Calculated properties

- CoNiO2(11-20) (space group R-3m), 4.2 Å film: PBEsol work function φ 4.7 eV
- CrTiTe4 (space group C2/m), sheet, 2 layers: rev-vdW-DF2 magnetization M 0.4 μB/atom